copper (Fm-3m, cubic), pair of substitutional Mo and F atoms on the Cu sublattice, 108-site supercell, 4.14 Å apart, on lattice sites 3.57 Å apart, sharing no host neighbours | RPBE on rescaled r2SCAN geometries (remark: the same calculation in r2SCAN missed its lab check on indium's pairs in Cu and Ag) | E_b (positive if bound) -0.025 eV